First-principles data

Within AM05+SOC, VFe₃ (I4/mmm) (remark: doubtful) is found to have a magnetization M of 1.40 μB per atom.
Within r2SCAN, Li₇Mn₅O₁₂ (P2/m) ((100)-plane biaxial strain: -1%) (remark: doubtful: the run may have ended in a false, metastable or unconverged electronic or spin state) is found to have a magnetization M of 0.75 μB per atom.